Computed values

## reaction Ru(C6H6)(chd)* → Ru(cyclo[CCHCHCHCHCH])(chd)* + H* on Ru(0001) precovered with 1.3 C6H6 per nm², 1.59 nm² cell, chd: 1,3-cyclohexadiene
rev-vdW-DF2 results
remark: this method missed its lab check on clean surfaces' barriers; the barrier may be too high, as the path starts above the reactants' lowest state; the clean surface's cell may differ in width
change in transition-state energy from the clean surface, with both energies relative to the gas: 0.45 eV

## dissociation of Mo(N(CH3)2)4* into Mo(CH3NCH2)(N(CH3)2)3* and H* on Mo(110) with 11.4 preadsorbed Si atoms per nm², simulation cell of 1.75 nm² in the surface plane
r²SCAN+rVV10//rev-vdW-DF2 results
remark: the same calculation in rev-vdW-DF2 missed its lab check on clean surfaces' barriers; it binds differently on the clean surface
change in transition-state energy from the clean surface, with both energies relative to the gas: 2.82 eV